Simulation summary

A substitutional tellurium impurity (Te$_\text{Si}$) in diamond cubic elemental silicon (Fd$\bar{3}$m) (charge 0, atom: Si with 3 Si at 2.34 Å and 1 Te at 2.64 Å, 2.6 Å from the defect) was studied in PBEsol ΔSCF on r²SCAN geometries (remark: such values missed their lab check; one k-point can split like atoms by about 0.3 eV; the frozen core may make Si's shifts 10 to 20% too large; less sure, as charge may have moved towards the hole), where its Si 2p core-level shift relative to the perfect crystal equals 0.33 eV. A Si atom (bonded to 1 N at 1.63 Å, 2 O at 1.65 to 1.67 Å and 1 Si at 2.29 Å; bonded to the added N; 0.2 Å into the Si0.5Ge0.5 from the interface) at an O vacancy with added N (charge -1; 0.1 Å into the Si0.5Ge0.5 from the interface) in a stack of SiO2 on Si0.5Ge0.5(001) strained to Si was studied in HSE06 ΔSCF (remark: atoms' shifts narrowly missed their lab check; one small model of the interface; the alloy is an ordered stand-in; includes a wider rearrangement of the stack; atoms move off their sites; the frozen core made Si's shifts 12% too large in test molecules), where its ΔE$_B$(Si 2p) relative to the same atom in the defect-free system equals -0.49 eV. Within HSE06 ΔSCF, a Si atom (bonded to 4 O at 1.59 to 1.65 Å; 3.4 Å from the defect's centre; 2.3 Å into the amorphous SiO2 from the interface at the C face (000-1) of 4H-SiC) at interstitial O (charge +1; spin moment 1 μB; 0.8 Å into the 4H-SiC from the interface at the C face (000-1) of 4H-SiC) in a stack of nitrided SiO2 on the polar faces of 4H-SiC (remark: atoms' shifts narrowly missed their lab check; one small model of the interface; the mean of any spin-split line; a lower structure may be missing; the frozen core made Si's shifts 12% too large in test molecules) is found to have a ΔE$_B$(Si 2p) relative to the same atom in the defect-free system of 0.90 eV. Within r²SCAN ΔSCF on HSE06 geometries, a Si atom (bonded to 4 Si at 2.34 to 2.35 Å; 2.7 Å from the defect's centre; 7.2 Å into the Si from the Si/SiO2 interface at the channel's lower face) at interstitial H (charge -1; 7.4 Å into the Si from the Si/SiO2 interface at the channel's lower face) in a stack of HfO2/SiO2 on Si(001) (remark: atoms' shifts narrowly missed their lab check; one small model of the interface; the frozen core made Si's shifts 12% too large in test molecules) is found to have a ΔE$_B$(Si 2p) referenced to the mean E$_B$ inside the Si without the defect of -0.43 eV. A Si atom (bonded to 3 Si at 2.36 to 2.51 Å; 2.1 Å from the defect's centre; 4.4 Å into the Si from the interface) at a Si vacancy (charge 0; 4.8 Å into the Si from the interface) in a stack of SiO$_2$ layer on the (110) surface of silicon was studied in r²SCAN ΔSCF on HSE06 geometries (remark: atoms' shifts narrowly missed their lab check; one small model of the interface; the frozen core made Si's shifts 12% too large in test molecules), where its ΔE$_B$(Si 2p) referenced to the mean E$_B$ inside the Si without the defect equals 0.20 eV. A Si atom (bonded to 1 O at 1.64 Å and 3 Si at 2.30 to 2.38 Å; 3.7 Å from the defect's centre; 2.4 Å into the Si from the interface) at an N vacancy (charge +1; 1.0 Å into the amorphous Si4O5N2 from the interface) in a stack of Si$_4$O$_5$N$_2$ layer on the (001) surface of silicon was studied in HSE06 ΔSCF (remark: atoms' shifts narrowly missed their lab check; one small model of the interface; atoms move off their sites; the frozen core made Si's shifts 12% too large in test molecules), where its ΔE$_B$(Si 2p) referenced to the mean E$_B$ inside the Si without the defect equals 1.08 eV. A complex of a carbon-on-nitrogen substitution and the oxygen vacancy (C$_\text{N}$–V$_\text{O}$) in disilicon dinitride oxide (Cmc2$_1$) (charge -1, atom: Si with 1 C at 1.76 Å and 2 N at 1.77 to 1.79 Å, 1.4 Å from the defect) was studied in PBEsol ΔSCF on r²SCAN geometries (remark: such values missed their lab check; the frozen core may make Si's shifts 10 to 20% too large), where its Si 2p core-level shift relative to the perfect crystal equals -1.94 eV. A Si atom (bonded to 1 O at 1.64 Å and 3 Si at 2.33 to 2.36 Å; 1.0 Å into the Si0.75Ge0.25 from the interface) in a stack of nitrided SiO2 on Si0.75Ge0.25(110) strained to Si was studied in PBEsol ΔSCF on HSE06 geometries (remark: atoms' shifts narrowly missed their lab check; one small model of the interface; the frozen core made Si's shifts 12% too large in test molecules), where its Si 2p BE shift (reference: mean peak position inside the Si$_{0.75}$Ge$_{0.25}$) equals 0.72 eV, its ΔE$_B$(Si 2p, initial state) relative to the Si$_{0.75}$Ge$_{0.25}$ interior mean equals 0.27 eV and its ΔBE(Si 2p) from final-state screening (vs. Si$_{0.75}$Ge$_{0.25}$ interior average) equals 0.45 eV.